At the DFT (r2SCAN) level, a (0001) slab of 2H-NaTaS2 (alternative termination) shows a surface energy of 0.73 J/m2.

At the hybrid DFT (HSE06) level, Ba1 Hf1 Na1 O6 Sb1 [P4_2/mmc, tetragonal] shows an electronic permittivity of 3.74, a lowest optical vibration at Γ of 43 cm⁻¹ and a highest vibration at Γ, with the longitudinal shift of 850 cm⁻¹.

According to r²SCAN+U, a (1 1 0) slab of Ba3 Hg1 Mn4 O32 S8 [P1, triclinic] has a surface energy of 0.40 J/m2.

At the r²SCAN+rVV10 level, boric oxide [R-3, rhombohedral] shows a density of 2.27 g/cm³, an energy above competing phases of 64 meV/atom and a cohesive energy of 6.75 eV/atom. When B2O3 (amorphous, vitreous) is measured, the density is 1.844 g/cm³ (298 K). When B2O3 (hexagonal, P3121) is measured, the cohesive energy is 6.4718 eV per atom (0 K).